DFT results

Within HSE06, rhombohedral Br$_{6}$Li$_{2}$RbSb (space group R$\bar{3}$, no. 148) ((0001) in-plane biaxial strain of +1.6%, no out-of-plane cell relaxation) is found to have a calculated direct gap E$_{g}$,dir of 3.705 eV, an energy relative to the unstrained structure of 1.901 meV per atom and an average of the two in-plane principal stresses (tension taken as positive) of 0.523 GPa.
Hf2SnS2Se4 (space group P3m1) was studied in vdW-DF-cx, where its calculated direct gap E$_{g}$,dir equals 1.344 eV.